First-principles data

Q: What does DFT (PBEsol) give for YRuH₃ (space group #63)?
A: The mean atomic volume is 9.7 Å3/atom.

Q: What does DD-r2SCANH with spin-orbit coupling give for MgAl2Ge2O8 (space group Cmce)?
A: The calculated band gap is 6.73 eV.

Task: estimate the DFT (r2SCAN) result for KLiO (space group #194).
Answer: high-frequency relative permittivity 2.91, frequency of the lowest Γ-point optical mode 102 cm-1, maximum phonon frequency ω_max at Γ (with NAC) 593 cm-1, lowest polar transverse optical phonon frequency ω_TO 169 cm-1 and static birefringence Δn(0) 0.87

Task: estimate the PET-OMAD, Reuss's bound at 300 K, on a structure that the potential relaxed and DFT didn't result for MgPd3H (space group Pm-3m).
Answer: MLIP-predicted bulk modulus (Reuss average) at room temperature 133 GPa

Q: What does DFT (r2SCAN) give for LiBF4 (space group Pmn21)?
A: The energy above the convex hull of competing phases is 10 meV/atom.

Q: What does hybrid DFT (HSE06) give for BaAgP (space group #194)?
A: The calculated band gap is 0.75 eV.

Q: What does PBEsol, Reuss's bound at 300 K give for Zr₅Bi₃As (space group #193)?
A: The Reuss lower bound on the bulk modulus at room temperature from GGA-PBEsol is 100.4 GPa.

Q: What does r2SCAN+rVV10 give for SrSb₂SeF (space group #139)?
A: The net magnetization is 0.00 μB/atom.